compound & symmetry & system & functional & remark & result \\
\hline
ZrCl4 on fluorinated hex-La2O3(0001), 15.0 F per nm² & - & adsorbed as the whole molecule, 0.83 per square nanometre & HSE06-D3//r2SCAN+rVV10 & not checked against measurements; one of several forms of this termination; the surface is metastable, as it has a lower form; a bond of the surface opens & adsorption energy (negative if bound) -1.98 eV \\
amorphous indium gallium zinc oxide with an atomic ratio of In:Ga:Zn = 1:2:1 & - & O atom (neighbours Ga at 1.91 Å (which has 3 O), In at 2.09 Å (6 O), In at 2.10 Å (6 O); 3.18 Å from the defect) at an O vacancy (charge 0; the missing O was bonded to 1 In and 2 Ga; nearest metals Ga at 1.5 Å, Ga at 1.8 Å, In at 2.9 Å, In at 2.9 Å and Zn at 3.2 Å) & HSE06 ΔSCF on r2SCAN geometries & not checked against measurements; a learned potential made the glass & core-level O 1s binding-energy shift (relative to its element's mean in the defect-free film) -0.33 eV \\
ordered In0.5Al0.5P & P-4m2 & point defect Pt_i & G0W0 from r2SCAN + r2SCAN relaxation energies & a lower state may be missing; spin-orbit coupling matters here, and is left out; less sure for a partly filled d or f shell; a charge may not be stable; not converged with the cell's size; not checked against measurements & transition level above valence band (+2/+1) 0.10 eV \\
gaseous MgCpH & - & name: (cyclopentadienyl)hydridomagnesium & binary-encounter-Bethe (BEB) theory on G0W0 levels//ωB97X-D3(BJ) & not checked against measurements & electron energy at the peak of the ionization cross section 66 eV \\